Simulation summary

formula & system & method & remark & result \\
\hline
hydroxylated anatase TiO2(001) surface (4.7 terminal OH/nm²) & O atom (bonded to O) of intact adsorbed O3, adsorbate coverage of 0.78 per nm² & r²SCAN+rVV10 & the real surface's full reconstruction is left out & bonded O–O distance 1.26 Å; vertical distance above the highest heavy atom of the adsorbate-free surface 0.8 Å \\
Ge(100)-(2×1):H,OH with one of each on every dimer and all OH along the same edge of the row & O atom (in O2; bonded to O, and to Ge of the surface; one of 2 alike) of reacted O2 (inserted into a surface Ge-Ge bond), adsorbate coverage of 0.78 per nm² & r²SCAN+rVV10 & other products may be lower & bonded O–O distance 1.47 Å; O–Ge bond length to the surface 1.83 Å; vertical distance above the highest heavy atom of the adsorbate-free surface -0.4 Å \\
hydroxylated α-cristobalite SiO2(101) (single silanols, 4.9 OH/nm²) & O atom (in C7H9O3Ru; bonded to O and C; one of 2 alike) of the adsorbed product of the step O-Ru(EtCp)* + O3 → O-Ru(EtCpO3)* (earlier: Ru(EtCp)(dmpd) binds at O-H and loses dmpd as Hdmpd; dmpd = 2,4-dimethylpentadienyl), adsorbate coverage of 0.61 per nm² & r²SCAN+rVV10 & the product may have lower forms & bonded O–O distance 1.44 Å; oxygen–carbon bond length 1.44 Å; vertical distance above the highest heavy atom of the adsorbate-free surface 2.2 Å \\